Calculations on Ge₆SiC (P3m1) (under biaxial strain of +1.5% in the (0001) plane, other dimensions fixed) with DFT (r2SCAN) yield a mean distance to the nearest neighbour of 2.283 Å, a shortest distance from Si to its first shell of neighbours of 2.380 Å and a longest distance from Si to its first shell of neighbours of 2.398 Å.
Calculations on MgCu₂In₂S₅ (Cm) (under biaxial strain of +4.5% in the (010) plane, other dimensions fixed) with DFT (r2SCAN) yield a mean distance to the nearest neighbour of 2.433 Å, a shortest distance from In to its first shell of neighbours of 2.507 Å and a longest distance from In to its first shell of neighbours of 2.594 Å.